Calculated properties

Al3RhO6 (R-3), gap: HSE06, wavelength: 589, thickness: 500 by r²SCAN+rVV10 with independent particles and HSE06's gap, where absorption reaches 1 per μm (remark: by direct transitions alone, 0.02 eV above the indirect gap) => photon energy at which the absorption coefficient reaches 1 μm⁻¹ 4.48 eV